crystal; symmetry; case; theory; remark; result
La2Ni2In; Pbam, No. 55; r²SCAN meta-GGA geometry, axes labelled b, a, c from longest to shortest; LAK + Boltzmann transport with a constant mean free path; "the same calculation in r2SCAN missed its lab check; so anisotropic that a polycrystal's value can lie far from the mean"; "ordinary weak-field Hall coefficient at 295 K (negative if electron-like) (field along a) 1.12 ×10⁻¹⁰ m³/C; ordinary weak-field Hall coefficient at 295 K (negative if electron-like) (field along b) -1.19 ×10⁻¹⁰ m³/C; ordinary weak-field Hall coefficient at 295 K (negative if electron-like) (field along c) -10.5 ×10⁻¹⁰ m³/C; ordinary weak-field Hall coefficient at 295 K (negative if electron-like) (averaged over directions) -3.53 ×10⁻¹⁰ m³/C"
HfGa; Pbcm, No. 57; r²SCAN geometry, cell setting with c < b < a; HSE06 + Boltzmann transport with a constant relaxation time; "the same calculation in r2SCAN missed its lab check on Hall coefficients for a constant mean free path; so anisotropic that a polycrystal's value can lie far from the mean"; "ordinary weak-field Hall coefficient at 295 K (negative if electron-like) (field along a) -6.25 ×10⁻¹⁰ m³/C; ordinary weak-field Hall coefficient at 295 K (negative if electron-like) (field along b) 4.20 ×10⁻¹⁰ m³/C; ordinary weak-field Hall coefficient at 295 K (negative if electron-like) (field along c) -5.87 ×10⁻¹⁰ m³/C; ordinary weak-field Hall coefficient at 295 K (negative if electron-like) (averaged over directions) -2.64 ×10⁻¹⁰ m³/C"
6R-CaGe2; R-3m, No. 166; structure optimized with r2SCAN; LAK + Boltzmann transport with a constant mean free path; "the same calculation in r2SCAN missed its lab check; the mean Hall coefficient's sign depends on the scattering that is assumed"; "ordinary weak-field Hall coefficient at 295 K (negative if electron-like) (field along a) -63.1 ×10⁻¹⁰ m³/C; ordinary weak-field Hall coefficient at 295 K (negative if electron-like) (field along c) -74.3 ×10⁻¹⁰ m³/C; ordinary weak-field Hall coefficient at 295 K (negative if electron-like) (averaged over directions) -66.8 ×10⁻¹⁰ m³/C"
Pd5InP; P4/mmm; r2SCAN structure; PBEsol + Boltzmann transport with a constant relaxation time; "the same calculation in r2SCAN missed its lab check on Hall coefficients for a constant mean free path; a component's sign depends on the scattering that is assumed"; "ordinary weak-field Hall coefficient at 295 K (negative if electron-like) (field along a) 2.50 ×10⁻¹⁰ m³/C; ordinary weak-field Hall coefficient at 295 K (negative if electron-like) (field along c) 4.93 ×10⁻¹⁰ m³/C; ordinary weak-field Hall coefficient at 295 K (negative if electron-like) (averaged over directions) 3.31 ×10⁻¹⁰ m³/C"